r2SCAN with HSE06's shift gives amorphous Ge49Te33Se18 (remark: a learned potential made the glass; this method failed a lab check: Tauc gap, between like materials) a theoretical band gap energy by the Tauc method of 0.487 eV. r2SCAN with HSE06's shift predicts that amorphous Hf80La20 oxide (remark: a learned potential made the glass) has a theoretical band gap energy by the Tauc method of 5.437 eV and a refractive index n at λ = 633 nm of 2.089. r2SCAN with HSE06's shift gives amorphous arsenic-antimony-sulfur (29 at.% As, 35 at.% Sb and 36 at.% S) (remark: a learned potential made the glass; this method failed a lab check: Tauc gap, between like materials) a theoretical band gap energy by the Tauc method of 1.030 eV. r2SCAN with HSE06's shift gives amorphous Si74Zr16B10 oxide (remark: a learned potential made the glass) a theoretical band gap energy by the Tauc method of 6.096 eV and a refractive index n at λ = 633 nm of 1.562. r2SCAN with HSE06's shift predicts that amorphous silicon-selenium (29 at.% Si and 71 at.% Se) (remark: a learned potential made the glass; this method failed a lab check: Tauc gap, between like materials) has a theoretical band gap energy by the Tauc method of 2.184 eV. r2SCAN with HSE06's shift predicts that amorphous Hf₂₇.₃Al₇.₃O₆₅.₅ (remark: a learned potential made the glass) has a theoretical band gap energy by the Tauc method of 5.567 eV and a refractive index n at λ = 633 nm of 2.021. r2SCAN with HSE06's shift predicts that amorphous Si₂₃B₈Zn₅.₅O₆₃.₅ (remark: a learned potential made the glass) has a theoretical band gap energy by the Tauc method of 5.687 eV and a refractive index n at λ = 633 nm of 1.522. r2SCAN with HSE06's shift gives amorphous Al₁₃.₄B₉.₃Si₈.₂Ge₆.₃O₆₂.₉ (remark: a learned potential made the glass) a theoretical band gap energy by the Tauc method of 5.312 eV and a refractive index n at λ = 633 nm of 1.554. r2SCAN with HSE06's shift predicts that amorphous Hf63Ta37 oxide (remark: a learned potential made the glass) has a theoretical band gap energy by the Tauc method of 4.712 eV and a refractive index n at λ = 633 nm of 2.139. r2SCAN with HSE06's shift gives amorphous Si₂₅.₃Al₁₄.₈O₃₄.₁N₂₅.₈ (remark: a learned potential made the glass) a theoretical band gap energy by the Tauc method of 5.293 eV and a refractive index n at λ = 633 nm of 1.789. r2SCAN with HSE06's shift gives amorphous germanium-silicon-tellurium-selenium (28 at.% Ge, 40 at.% Si, 13 at.% Te and 19 at.% Se) (remark: a learned potential made the glass; this method failed a lab check: Tauc gap, between like materials) a theoretical band gap energy by the Tauc method of 0.820 eV. r2SCAN with HSE06's shift gives amorphous Zr55Hf21Ti15La9 oxide (remark: a learned potential made the glass) a theoretical band gap energy by the Tauc method of 4.511 eV and a refractive index n at λ = 633 nm of 2.181.